Calculated properties

At the DFT (r2SCAN) level, monoclinic Cu2MgSiSe2S2 in C2, monoclinic shows an ε∞ (r2SCAN) of 6.61. According to DFT (r2SCAN), orthorhombic Rb12Au5Bi in Immm, orthorhombic has a volume per atom of 45.5 Å³/atom. At the OFR2 level, fcc CoH shows a net magnetic moment μ of 0.60 μ_B/atom. At the r²SCAN+rVV10 level, CuS2 in Pnnm shows a V_avg (vs. Li, lower cutoff 0.05 V) of 2.11 V, a specific capacity Q for Li at potentials ≥ 0.05 V of 840 mAh/g and a volume expansion on discharge to 0.05 V vs. Li metal of 112 %. According to r²SCAN+U, rhombohedral Ca6Co3RuO12 in R32, rhombohedral has a heat of formation of -2.37 eV/atom. According to DFT (PBEsol), the (100) triclinic TiV5 surface in P-1, triclinic has a surface energy of 2.76 J/m2. According to DFT (r2SCAN), tetragonal Ba2TiO4 in I4/mmm, tetragonal has a shear modulus G of 58 GPa and an E of 148 GPa. At the hybrid DFT (HSE06) level, rhombohedral ZnInAsSe in R3m, rhombohedral shows a calculated direct gap Eg^dir of 1.03 eV. At the DFT (r2SCAN) level, tetragonal BaCuSF in P4/nmm, tetragonal shows a percentage of the positive CTE contribution offset by negative-Grüneisen modes at 300 K (r2SCAN) of 0.00 %, a minimum eigenvalue of the thermal expansion tensor at T = 300 K calculated with r2SCAN of 11.6 ppm/°C and a maximum coefficient of linear thermal expansion in any direction at 300 K (r2SCAN) of 29.3 ppm/°C. At the DFT (r2SCAN) level, Mn5Co in Cmmm shows a crystallographic density Dx of 6.80 g/cm³, an E_compound − E_competing phases of 52 meV per atom, a cohesive energy (E_coh) of 3.54 eV/atom and a DOS at EF of 0.66 per eV per atom. At the r²SCAN+rVV10 level, orthorhombic HfSb2 in Immm, orthorhombic (no spin) shows a bulk elastic modulus of 83 GPa. According to r²SCAN+rVV10, the (100) tetragonal Ag2CuTaTe4 surface in P-42m, tetragonal has a surface energy of 0.44 J/m2. At the DFT (r2SCAN) level, the (001) monoclinic Pt2SnSb3 surface in Pm, monoclinic shows a surface energy of 1.01 J/m2. According to DFT (r2SCAN), tetragonal NiSbO4 in I41md, tetragonal has a bulk elastic modulus of 200 GPa. According to DFT (r2SCAN), orthorhombic TiGe in Pnma, orthorhombic has a net magnetic moment μ of 0.00 μ_B/atom. At the PBEsol+DMFT at 600 K with a fixed double counting, paramagnetic level, orthorhombic Fe3B4 in Immm, orthorhombic shows a paramagnetic DMFT band gap of 0.0 eV, a DMFT mass enhancement of 2.53, a linear specific-heat coefficient γ (DMFT, per f.u.) of 47.3 mJ/(mol K²), a largest unscreened (instantaneous) local moment along one axis within DMFT of 1.87 Bohr magnetons and a largest persistent on-site moment along one axis in the paramagnetic DMFT solution of 0.87 Bohr magnetons.